- m-ZrO₂, defect pair of Zr-site La and O-site N (La_Zr–N_O), charge -1, spin 1/2, on the O site with 4 Zr at a mean 2.21 Å, about C1 symmetry, nucleus: Zr with 6 O at 2.06 to 2.26 Å and 1 N at 2.28 Å, 2.28 Å from the atom with the most spin: r²SCAN on HSE06 geometries (remark: this charge is never the stable one) ⁹¹Zr quadrupole coupling constant CQ -17.7 MHz, site spin magnetisation (Voronoi-cell integration) -0.006 electrons
- HfZrO₄ (Pc), defect pair of Hf-site Y and the H interstitial (Y_Hf–Hᵢ), polar orthorhombic phase, Hf and Zr in alternate (001) planes, charge -1, spin 1/2, about C1 symmetry, nucleus: Zr with 7 O at 2.03 to 2.30 Å, 3.55 Å from the atom with the most spin: PBEsol on HSE06 geometries (remark: not checked against measurements; this charge is never the stable one; the sign means little, as η is near 1) ⁹¹Zr quadrupole coupling constant CQ 21.0 MHz